First-principles data

When the gas-phase dissociative ionization e⁻ + Nb(OEt)5 → Nb(OEt)4⁺ + OEt + 2 e⁻ is calculated with ωB97M-V//ωB97X-D3(BJ) (remark: not checked against measurements; a structure keeps a stray imaginary mode), the reaction threshold energy from thermochemistry at 0 K is 8.61 eV. We ran r2SCAN meta-GGA on one added water molecule (whole or as two hydroxyls) in amorphous Ga-Zn oxide (Ga:Zn = 1:2) (at a site beside a void where it rests at charge 0 as two hydroxyls, with O bonded to Ga at 1.92 Å, Zn at 2.13 Å, Zn at 2.16 Å, and O bonded to Ga at 1.86 Å, Zn at 2.16 Å, Fermi level at the conduction band minimum, against water vapour) (remark: a learned potential made the glass; not checked against measurements, and a related check on crystals missed; without dispersion; one site in one model) and found that its formation energy of the defect in the 0 charge state is -1.09 eV. We ran LAK on r2SCAN geometries on an O atom (bonded to 2 In and 1 Zn at 1.89 to 2.07 Å) in amorphous InGaZnO_x (In/Ga/Zn molar ratio 4/2/3) (quenched structure 3, no defects) (remark: such values missed their lab check; a learned potential made the glass) and found that its ¹⁷O C_Q is 4.89 MHz. When ZrCl (zirconium(I) chloride) (R-3m) (r2SCAN lattice parameters and atomic positions) is calculated with HSE06 hybrid DFT (remark: without dispersion, so weakly bound layers or chains may lie too far apart; the lattice has imaginary phonons at 295 K in one or more functionals), the product of bulk resistivity and electron mean free path for current along a, with constant mean free path is 96.8 ×10⁻¹⁶ Ω m², the resistivity–mean free path product for transport along c, constant-λ approximation is 3790 ×10⁻¹⁶ Ω m² and the resistivity-mean free path product ρλ in the constant-λ approximation (from the orientationally averaged conductivity) is 143 ×10⁻¹⁶ Ω m². When the gas-phase reaction InMe3(NCMe) → InMe3 + MeCN (NCMe: acetonitrile) is calculated with a collision-limit estimate on ωB97M-V//PBE0-D3(BJ) (remark: not checked against measurements), the upper bound on log10(k∞/s⁻¹) at 200 °C is 12.2 and the upper bound on log10(k∞/s⁻¹) at 300 °C is 13.0. We ran HSE06 ΔSCF on r2SCAN geometries on a Zn atom (neighbours O at 1.86, 1.92 and 1.93 Å; nearest metal Zn at 3.06 Å) in a-InGaZnO<sub>4</sub> at a low density of 5.24 g/cm³ (quenched structure 1, no defects) (remark: not checked against measurements; a learned potential made the glass) and found that its E<sub>B</sub>(Zn 2p) − ⟨E<sub>B</sub>(Zn 2p, defect-free film)⟩ is 0.64 eV. When the reaction Rh(CH2CHCHCH2)Cp(g) + 18 H2O(g) → Rh(s) + 9 CO2(g) + 47/2 H2(g) is calculated with ωB97M(2) with measured sublimation enthalpies (remark: the same calculation in ωB97M-V missed its lab check), the enthalpy change of the reaction at 298 K is 5.90 eV. We ran HSE06 hybrid DFT on a nitrogen interstitial defect in β-gallium sesquioxide (C2/m) (charge 0, spin 1/2, about C1 symmetry, nucleus: Ga with 6 O at 1.90 to 2.07 Å, 2.72 Å from the atom with the most spin) (remark: the isotropic part lacks core polarization) and found that its ⁶⁹Ga A-tensor eigenvalue of least magnitude is 117 MHz, its gallium-69 hyperfine parameter along the principal axis of second-strongest coupling is 117 MHz and its gallium-69 hyperfine parameter along the principal axis of strongest coupling is 139 MHz. We ran harmonic transition-state theory on r2SCAN+rVV10//rev-vdW-DF2 on the elementary step *AlH(Me-amd) → *AlH + *Me-amd on Ir(111) (Me-amd: N,N'-dimethylacetamidinate) (remark: the same calculation in rev-vdW-DF2 missed its lab check on barriers) and found that its base-10 logarithm of the per-site reverse rate constant in s⁻¹ at 300 °C and unit coverages is 10.5. When a calcium substitutional in C (carbon) (Fd-3m) (q = -1, S = 1/2, n<sub>def</sub> = 1 × 10²⁰ cm⁻³, no scattering by free electrons or holes) is calculated with r2SCAN + T-matrix and Boltzmann transport (remark: this method missed its lab check on dopants that give free carriers; leaves out scattering by the defect's spin or reorientation), the average phonon-defect relaxation rate 1/τ at 4 THz, mass mismatch only is 0.27 ns⁻¹, the average phonon-defect relaxation rate 1/τ at 6 THz, mass mismatch only is 1.7 ns⁻¹, the average phonon-defect relaxation rate 1/τ at 8 THz, mass mismatch only is 8.1 ns⁻¹, the average phonon-defect relaxation rate 1/τ at 12 THz, mass mismatch only is 160 ns⁻¹, the average phonon-defect relaxation rate 1/τ at 16 THz, mass mismatch only is 130 ns⁻¹ and the average phonon-defect relaxation rate 1/τ at 24 THz, mass mismatch only is 70 ns⁻¹. When gaseous TiF3 (10 Pa in 100 Pa N<sub>2</sub>) is calculated with unimolecular rate theory on ωB97M(2)//PBE0-D3(BJ) (remark: the same calculation in ωB97M-V missed its lab check on main-group rates), the log10 of the upper limit to the total single-step unimolecular decomposition rate in s⁻¹ at 100 °C is -71.3, the log10 of the upper limit to the total single-step unimolecular decomposition rate in s⁻¹ at 200 °C is -53.3, the log10 of the upper limit to the total single-step unimolecular decomposition rate in s⁻¹ at 300 °C is -41.8 and the log10 of the upper limit to the total single-step unimolecular decomposition rate in s⁻¹ at 400 °C is -33.7. When an In atom (bonded to 7 O; to 6 O without the defect; 2.64 Å from the defect) at interstitial H (charge -1; as a hydroxyl; nearest metals Ga at 2.4 Å, In at 2.6 Å, Zn at 2.7 Å, In at 2.7 Å and In at 2.9 Å) in amorphous InGaZnO_x (In/Ga/Zn molar ratio 3/1/2) is calculated with r2SCAN meta-GGA (remark: not checked against measurements; a learned potential made the glass; metals trap two of the electrons, and in HSE06 such forms are almost never as stable as charge +1; includes a lasting rearrangement of the glass; without the cell's charged background, about 0.2 eV higher per unit of positive charge; with the core hole its sign may differ), the initial-state chemical shift of the In 1s binding energy from its mean in the defect-free film is 0.27 eV and the change in the atom's initial-state In 1s binding energy on introducing the defect is 0.47 eV.